First-principles data

crystal  symmetry  theory  compression modulus [GPa]
LTO La$_{2}$NiO$_{4}$  -  r2SCAN+U+rVV10  146
CsSe3S3  P1  r2SCAN+rVV10  12
Mg4SnTaN6  C2  DFT-r2SCAN  177
Bi$_{5}$Ga$_{2}$O$_{12}$  C2/m  DFT-r2SCAN  129
Bi$_{2}$I$_{2}$Sc$_{3}$  R$\bar{3}$m  r2SCAN+D4  29
In4As3Se  I-42m  r2SCAN+rVV10  50
Ca$_{6}$Ga$_{2}$Pt  P$\bar{6}$2m  DFT-r2SCAN  36
CaZr2N3  I4/mmm  DFT-PBEsol  215